Calculated properties

When monoclinic GaBiTe (#8) is calculated with r²SCAN+rVV10, the hole density of states mass is 0.82 m_e, the effective density of valence states at 300 K is 1.9e+19 per cm³ and the distance to the next valence band is 0.49 eV.

We ran r²SCAN+rVV10 on monoclinic C₁₂H₁₂CdN₁₀O₂ (#14) and found that its hole density of states mass is 5.1 m_e, its effective density of valence states at 300 K is 2.9e+20 per cm³ and its distance to the next valence band is 0.03 eV.

We ran r²SCAN+rVV10 on NaH2Cl3 (P21/m) and found that its hole density of states mass is 3.9 m_e, its effective density of valence states at 300 K is 1.9e+20 per cm³ and its distance to the next valence band is 0.13 eV.

When Hg2In2ZrCl6 (C2/m) is calculated with r²SCAN+rVV10, the hole density of states mass is 0.64 m_e, the effective density of valence states at 300 K is 1.3e+19 per cm³ and the distance to the next valence band is 0.59 eV.

When monoclinic VTe₃ (#14) is calculated with r²SCAN+rVV10, the hole density of states mass is 7.1 m_e, the effective density of valence states at 300 K is 4.7e+20 per cm³ and the distance to the next valence band of its spin is 0.00 eV.

When monoclinic MgTeCl₆ (#12) is calculated with r²SCAN+rVV10, the hole density of states mass is 4.2 m_e, the effective density of valence states at 300 K is 2.1e+20 per cm³ and the distance to the next valence band is 0.62 eV.

We ran r²SCAN+rVV10 on BaH2S8 (P-1) and found that its hole density of states mass is 2.4 m_e, its effective density of valence states at 300 K is 9.6e+19 per cm³ and its distance to the next valence band is 0.14 eV.

We ran r²SCAN+U+rVV10 on LiMn3Al2O6(OH)6 (C2/m) and found that its hole density of states mass is 19 m_e, its effective density of valence states at 300 K is 2.1e+21 per cm³ and its distance to the next valence band of its spin is 1.18 eV.

When monoclinic Sn₃S₄ (#12) is calculated with r²SCAN+rVV10, the hole density of states mass is 0.52 m_e, the effective density of valence states at 300 K is 9.4e+18 per cm³ and the distance to the next valence band is 0.64 eV.

When orthorhombic AlCsH₂ (#63) is calculated with r²SCAN, the hole density of states mass is 1.2 m_e, the effective density of valence states at 300 K is 3.4e+19 per cm³ and the distance to the next valence band is 1.60 eV.

We ran r²SCAN+rVV10 on orthorhombic antimony(III) oxyfluoride (SbOF) (#62) and found that its hole density of states mass is 5.3 m_e, its effective density of valence states at 300 K is 3e+20 per cm³ and its distance to the next valence band is 0.16 eV.

When monoclinic GaInSe₃ (#11) is calculated with r²SCAN+rVV10, the hole density of states mass is 2.6 m_e, the effective density of valence states at 300 K is 1e+20 per cm³ and the distance to the next valence band is 0.04 eV.

When orthorhombic SiPBr (#31) is calculated with r²SCAN+rVV10, the hole density of states mass is 2.3 m_e, the effective density of valence states at 300 K is 8.6e+19 per cm³ and the distance to the next valence band is 0.00 eV.

When orthorhombic silicon phosphide (#36) is calculated with r²SCAN+rVV10, the hole density of states mass is 1.6 m_e, the effective density of valence states at 300 K is 5e+19 per cm³ and the distance to the next valence band is 0.24 eV.

When HgRuCl6 (C2/m) is calculated with r²SCAN+rVV10, the hole density of states mass is 6.6 m_e, the effective density of valence states at 300 K is 4.3e+20 per cm³ and the distance to the next valence band of its spin is 0.40 eV.

We ran r²SCAN+rVV10 on SrIBr (C2/m) and found that its hole density of states mass is 1.6 m_e, its effective density of valence states at 300 K is 5e+19 per cm³ and its distance to the next valence band is 0.18 eV.

When Hf2Se3S (Pmn21) is calculated with r²SCAN+rVV10, the hole density of states mass is 0.65 m_e, the effective density of valence states at 300 K is 1.3e+19 per cm³ and the distance to the next valence band is 0.00 eV.

We ran r²SCAN+rVV10 on orthorhombic indium sulfide (In₂S₃) (#36) and found that its hole density of states mass is 4.5 m_e, its effective density of valence states at 300 K is 2.4e+20 per cm³ and its distance to the next valence band is 0.00 eV.

When monoclinic Hg₂TeBr₃ (#14) is calculated with r²SCAN+rVV10, the hole density of states mass is 4.4 m_e, the effective density of valence states at 300 K is 2.3e+20 per cm³ and the distance to the next valence band is 0.00 eV.

When monoclinic TiPt₂S₆ (#12) is calculated with r²SCAN+rVV10, the hole density of states mass is 2.4 m_e, the effective density of valence states at 300 K is 9.2e+19 per cm³ and the distance to the next valence band is 0.09 eV.

We ran r²SCAN+rVV10 on monoclinic BeLiBr₃ (#11) and found that its hole density of states mass is 4.6 m_e, its effective density of valence states at 300 K is 2.5e+20 per cm³ and its distance to the next valence band is 0.03 eV.

We ran r²SCAN+U+rVV10 on triclinic MnSb₂F₁₂ (#2) and found that its hole density of states mass is 17 m_e, its effective density of valence states at 300 K is 1.8e+21 per cm³ and its distance to the next valence band of its spin is 0.02 eV.

When monoclinic CrBrF₆ (#4) is calculated with r²SCAN+rVV10, the hole density of states mass is 17 m_e, the effective density of valence states at 300 K is 1.7e+21 per cm³ and the distance to the next valence band of its spin is 0.02 eV.

When monoclinic IrAsS₄ (#12) is calculated with r²SCAN+rVV10, the hole density of states mass is 3.2 m_e, the effective density of valence states at 300 K is 1.4e+20 per cm³ and the distance to the next valence band is 0.45 eV.